crystal & symmetry & system & functional & remark & result \\
\hline
FeNi3Al4 & P4/mmm & +2.4% biaxial strain in the (100) plane, other dimensions held & rev-vdW-DF2 & - & density of states within about 0.2 eV of the Fermi level 0.606 states/eV per atom; energy relative to the unstrained cell 14.75 meV/atom; mean in-plane stress, positive in tension 8.008 GPa \\
Al₃Rh & Cmcm & - & HSE06 & - & density of states within about 0.2 eV of the Fermi level 0.299 states/eV per atom \\
AsYZn & P6̄m2 & - & HSE06 & - & density of states within about 0.2 eV of the Fermi level 0.118 states/eV per atom \\
BiCdCs & P4/nmm & applied [100]–[001] shear of +3.6% & HSE06 & - & density of states within about 0.2 eV of the Fermi level 0.062 states/eV per atom; energy relative to the unstrained cell 0.884 meV/atom; shear stress 0.206 GPa \\
CaAlLaAg & P4mm & - & r2SCAN+SOC & doubtful & density of states within about 0.2 eV of the Fermi level 0.612 states/eV per atom; mean Fermi velocity 2.901 10⁵ m/s \\
TiZnZr₄ & P4/mmm & - & WC & - & density of states within about 0.2 eV of the Fermi level 1.307 states/eV per atom \\
Co₈Pd & I4/mmm & - & optB88-vdW & - & density of states within about 0.2 eV of the Fermi level 1.133 states/eV per atom; spin polarisation near the Fermi level -74.35 %; largest spin moment on one atom 1.674 μB \\
Co₅MnNi₂ & I4/mmm & lattice parameters set to MnCo₅Pt₂ values & MS-B86bl & - & density of states within about 0.2 eV of the Fermi level 0.599 states/eV per atom; spin polarisation near the Fermi level -45.68 %; largest spin moment on one atom 3.647 μB \\
Ga2GeS & R-3m & - & r2SCAN & - & density of states within about 0.2 eV of the Fermi level 0.374 states/eV per atom; mean Fermi velocity 9.322 10⁵ m/s \\
AlNbW & Imma & - & LDA & - & density of states within about 0.2 eV of the Fermi level 0.634 states/eV per atom \\
CuGaIrPd & F4̄3m & - & HSEsol+SOC & - & density of states within about 0.2 eV of the Fermi level 0.254 states/eV per atom; mean Fermi velocity 7.169 10⁵ m/s; shear modulus (Hill average) 81.17 GPa; Young's modulus (Hill average) 217.4 GPa; elastic constant C11 286.9 GPa; elastic constant C12 193.9 GPa \\
BeLiP & P6₃/mmc & - & LDA & - & density of states within about 0.2 eV of the Fermi level 0.054 states/eV per atom \\
Ge2In2Te5 & P-3m1 & - & HISS & - & density of states within about 0.2 eV of the Fermi level 0.183 states/eV per atom \\
MgZn2Al3 & Cmmm & - & OFR2 & - & density of states within about 0.2 eV of the Fermi level 0.349 states/eV per atom \\
Y3AgAl5 & P-62m & - & LDA (VWN) & - & density of states within about 0.2 eV of the Fermi level 0.390 states/eV per atom \\
Ga₃NiRh₂ & P4/mmm & lattice parameters set to IrRh₂Ga₃ values & HSE06 & - & density of states within about 0.2 eV of the Fermi level 0.365 states/eV per atom \\
L12 Pd₃Ti & - & - & AM05 & doubtful: the average over energy may be far from the value at the Fermi level itself, and can even change the other way & density of states within about 0.2 eV of the Fermi level 0.578 states/eV per atom \\
TiAu2Zn & Fm-3m & - & r2SCAN & - & density of states within about 0.2 eV of the Fermi level 0.522 states/eV per atom; mean Fermi velocity 5.133 10⁵ m/s; Drude plasma energy (mean over directions) 4.947 eV; resistivity times mean free path, ρλ (mean over directions) 11.56 10⁻¹⁶ Ω m² \\
TiAlC & P4/nmm & - & TM & - & density of states within about 0.2 eV of the Fermi level 0.475 states/eV per atom \\
zinc blende CoN & - & - & TM & - & density of states within about 0.2 eV of the Fermi level 0.746 states/eV per atom; mean Fermi velocity 4.801 10⁵ m/s \\
Ti2PtSSe5 & P3m1 & at 4 GPa & HSE06 & - & density of states within about 0.2 eV of the Fermi level 0.102 states/eV per atom \\
ZnTi2Mo & P4/mmm & - & vdW-DF3-opt2 & - & density of states within about 0.2 eV of the Fermi level 0.957 states/eV per atom; mean Fermi velocity 3.222 10⁵ m/s \\
InMg₈ & I4/mmm & - & r2SCAN & - & density of states within about 0.2 eV of the Fermi level 0.366 states/eV per atom \\
GaSe₂Y₃ & Immm & (001)-plane biaxial strain: +1% & r2SCAN & - & density of states within about 0.2 eV of the Fermi level 0.215 states/eV per atom; energy relative to the unstrained cell 2.113 meV/atom; mean in-plane stress, positive in tension 1.334 GPa \\
Ga3BNSb3 & Cm & - & PBEsol & - & density of states within about 0.2 eV of the Fermi level 0.268 states/eV per atom; shear modulus (Hill average) 22.47 GPa; Young's modulus (Hill average) 59.50 GPa; Poisson's ratio (Hill average) 0.324; longitudinal speed of sound in a polycrystal 3.860 km/s; transverse speed of sound in a polycrystal 1.969 km/s \\
LiRh₂Zr & P4/mmm & applied [110]–[001] shear of +2.4% & LDA & - & density of states within about 0.2 eV of the Fermi level 0.439 states/eV per atom; mean Fermi velocity 5.170 10⁵ m/s; energy relative to the unstrained cell 1.958 meV/atom; shear stress 1.823 GPa \\
PbSn & Pmma & - & PBEsol & - & density of states within about 0.2 eV of the Fermi level 0.195 states/eV per atom; mean Fermi velocity 6.857 10⁵ m/s \\
MoSe₂TaTe₂ & P3m1 & (0001)-plane biaxial strain: -0.8% & r2SCAN & - & density of states within about 0.2 eV of the Fermi level 0.466 states/eV per atom \\
Ag5Sn & C2 & - & WC & - & density of states within about 0.2 eV of the Fermi level 0.283 states/eV per atom \\
CGe₃ & R3̄m & - & LDA & - & density of states within about 0.2 eV of the Fermi level 0.085 states/eV per atom \\
AsFe₅Si & P4/mmm & (001)-plane biaxial strain: -1% & LDA & - & density of states within about 0.2 eV of the Fermi level 1.364 states/eV per atom; spin polarisation near the Fermi level -47.38 %; largest spin moment on one atom 2.081 μB \\
C₄Ta₂TiW & Amm2 & - & PBEsol & - & density of states within about 0.2 eV of the Fermi level 0.549 states/eV per atom; shear modulus (Hill average) 145.4 GPa; Young's modulus (Hill average) 374.2 GPa; Poisson's ratio (Hill average) 0.287; longitudinal speed of sound in a polycrystal 6.309 km/s; transverse speed of sound in a polycrystal 3.449 km/s \\